* Rb2ZnF6 in Fm-3m: r2SCAN formation energy -2.26 eV/atom
* Ra4PbF10 in R-3m: r2SCAN formation energy -3.76 eV/atom
* CaMg5Au6 in P2/m: r2SCAN formation energy -0.62 eV/atom
* Ce3Si6N11 in P4bm: r2SCAN formation energy -1.50 eV/atom
* Na2ZrBr6 in R-3: r2SCAN+rVV10 formation energy -1.69 eV/atom
* Rh2VGa in Pmmn: r2SCAN formation energy -0.57 eV/atom
* Mg3Pt2Zn2 in C2/m: r2SCAN formation energy -0.54 eV/atom
* Rb2SBr6 in Fm-3m: r2SCAN+rVV10 formation energy -0.94 eV/atom
* Rb3KTl2F6 in C2/m: r2SCAN formation energy -2.53 eV/atom
* Tl2Ac2ZrSe6 in C2/m: r2SCAN+rVV10 formation energy -1.57 eV/atom
* SrLa4Bi5 in Immm: r2SCAN+rVV10 formation energy -1.20 eV/atom
* MnCo2InN in P4/mmm: r2SCAN formation energy -0.10 eV/atom
* PtCuAu3 in C2/c: r2SCAN formation energy -0.01 eV/atom
* Ag6MoBr12 in R-3: r2SCAN+rVV10 formation energy -0.44 eV/atom
* C4H12N6 in P21/c: r2SCAN+rVV10 formation energy 0.00 eV/atom
* La2ZrTiIr2 in Ibam: r2SCAN formation energy -0.74 eV/atom